DFT results

clean (110)-oriented RuAl surface, surface Ru atom (bonded to 6 Al and 4 Ru, and to C and O of the adsorbate; 0.1 Å above the adsorbate-free surface's top heavy atom; one of 3 alike) beside intact adsorbed W(CO)6, adsorbed at an areal density of 1.00/nm²
functional: PBEsol ΔSCF on r2SCAN+rVV10 geometries
remark: its lab check passed, but had no case like this; at best metastable, as a reacted form is lower
core-level Ru 3d5/2 binding-energy shift (relative to the substrate's own line): 0.30 eV